First-principles data

With r2SCAN, we obtain for a (202̄1)-oriented hexagonal Be₁₃Li₃Pd₂ surface (P6̄m2, hexagonal) a specific surface energy of 1.88 J/m2.

With r2SCAN, we obtain for a (110)-oriented orthorhombic MgS₈SrTm₅ surface (Immm, orthorhombic) a specific surface energy of 0.63 J/m2.

Calculations on a (102)-oriented monoclinic GaLiN₃Nb surface (P2₁, monoclinic) with r2SCAN yield a specific surface energy of 1.35 J/m2.

Calculations on the (01-12) surface of Ge3Te2Se (P3m1) with r2SCAN+rVV10 yield a specific surface energy of 0.35 J/m2.

Calculations on a (110)-oriented tetragonal Ba₂HgO₄ surface (I4/mmm, tetragonal) with r2SCAN yield a specific surface energy of 0.45 J/m2.

With r2SCAN, we obtain for the (10-12) surface of ScAs (P63/mmc) a specific surface energy of 1.23 J/m2.

With r2SCAN, we obtain for the (10-17) surface of TlInSe2 (R-3m) a specific surface energy of 0.23 J/m2.

Calculations on a (211)-oriented tetragonal BiIn surface (P4/mmm, tetragonal) with PBEsol yield a specific surface energy of 0.40 J/m2.

With r2SCAN+U, we obtain for the (001) surface of Ba2Sr4PbFe4O10Br6 (P-4m2) a specific surface energy of 0.07 J/m2.

With r2SCAN, we obtain for a (101)-oriented orthorhombic LaNa₆Sb₃ surface (Immm, orthorhombic) a specific surface energy of 0.33 J/m2.

Calculations on a (211)-oriented orthorhombic BrCs₂NO₃ surface (Pnma, orthorhombic) with r2SCAN+rVV10 yield a specific surface energy of 0.27 J/m2.

With r2SCAN, we obtain for a (100)-oriented monoclinic Ba₂O₁₆Te₇ surface (C2, monoclinic) a specific surface energy of 0.33 J/m2.

Calculations on the (100) surface of Tl2GaGe2Si2BO12 (C2/c) with r2SCAN yield a specific surface energy of 0.69 J/m2.

Calculations on a (310)-oriented zircon-type AsO₄Y surface with r2SCAN yield a specific surface energy of 0.88 J/m2.

With r2SCAN, we obtain for a (110)-oriented tetragonal AlGa₂Li surface (P4/mmm, tetragonal) a specific surface energy of 0.77 J/m2.

With r2SCAN+rVV10, we obtain for a (100)-oriented monoclinic GeNaTe₂ surface (P2/c, monoclinic) a specific surface energy of 0.25 J/m2.